Simulation summary

With rev-vdW-DF2, we obtain for CF3 on Ru(0001)-(1×1)-H with H in fcc hollow sites (molecular adsorption, coverage 0.99 nm⁻²) (remark: at best metastable, as a reacted form is lower in r2SCAN+rVV10) a shortest C_ads–Ru_surf bond distance of 2.17 Å.